First-principles data

Task: estimate the LDA result for the (11-20) surface plane of Ti2CN (space group R-3m, no. 166) (film 4.5 angstroms in thickness).
Answer: surface energy 3.89 J/m2

Q: What does PBEsol give for the (11-20) surface plane of In2CO (space group R3m, no. 160) (film 9.2 angstroms in thickness) (remark: doubtful: it includes the strain energy of another functional's geometry)?
A: The surface energy is 1.00 J/m2.

Q: What does LDA give for the (001) surface plane of C49 titanium disilicide (film 7.2 angstroms in thickness) (remark: doubtful: it includes the strain energy of another functional's geometry)?
A: The surface energy is 2.00 J/m2.

Task: estimate the PBEsol result for the (100) surface plane of VNbO4 (space group I-4m2, no. 119) (film 5.8 angstroms in thickness).
Answer: surface energy 0.81 J/m2

Task: estimate the LDA result for the (10-10) surface plane of wurtzite zinc monoxide (film 5.7 angstroms in thickness) (remark: doubtful: it includes the strain energy of another functional's geometry).
Answer: surface energy 0.93 J/m2

Task: estimate the PBE result for the (110) surface plane of tantalum monophosphide (TaP) (space group I41md, no. 109) (film 4.7 angstroms in thickness).
Answer: surface energy 2.01 J/m2

Task: estimate the CHGNet 0.3.0 (machine-learned potential) result for the (110) surface of Heusler MnRh2Ge (space group Fm-3m) (8.5 Å film).
Answer: surface energy 0.79 J/m2

Task: estimate the PBEsol+D3(BJ) result for the (11-20) surface plane of zinc(II) sulfide (ZnS) (space group R3m, no. 160) (film 9.6 angstroms in thickness) (remark: doubtful: it includes the strain energy of another functional's geometry).
Answer: surface energy 0.84 J/m2